First-principles data

DFT-r2SCAN run on Y2PdZn16 (R3m) finished: reflectance (450 nm) = 60 %, reflectance (550 nm) = 55 %, reflectance (633 nm) = 56 %, reflectance (650 nm) = 57 %
DFT-r2SCAN run on Be1 Fe1 Ga1 V1 (F-43m, cubic) finished: reflectance (450 nm) = 52 %, reflectance (550 nm) = 54 %, reflectance (633 nm) = 51 %, reflectance (650 nm) = 52 %
DFT-r2SCAN run on Au6 Mg5 Zr1 (Immm, orthorhombic) finished: reflectance (450 nm) = 68 %, reflectance (550 nm) = 74 %, reflectance (633 nm) = 75 %, reflectance (650 nm) = 75 %
DFT-r2SCAN run on Au1 Mg1 Pt1 Y1 (F-43m, cubic) finished: reflectance (450 nm) = 40 %, reflectance (550 nm) = 58 %, reflectance (633 nm) = 76 %, reflectance (650 nm) = 78 %